Computed values

## (101) surface of α-cristobalite SiO2 with 4.9 Q³ silanols/nm², band of the bend of OH bonded to Si (mixed with the Si-O stretch of OH bonded to Si; motion of the slab's own bonds; the lower in wavenumber of 2 such; 4 modes per cell) at the reacting site after the step O-H* + HfCp2Cl2 → O-Hf(C5H5)2Cl* + HCl, 1.6 nm² cell
r2SCAN+rVV10 results
remark: not checked against measurements; the product may have lower forms
surface-normal component of the infrared intensity per cell: 130 km/mol